Simulation summary

crystal & case & method & remark & removal energy (at the easiest site found, with any ligands taken from the surface) [eV] \\
\hline
diamond(111), with one H on each top C atom, after adsorbing 13.7 H per nm² & removal of one surface atom as CH2(g), 0.88 nm² cell & RPBE//r²SCAN+rVV10 & not checked against measurements; a rebuilt layer, which a real surface needn't reach; an upper bound & 6.23 \\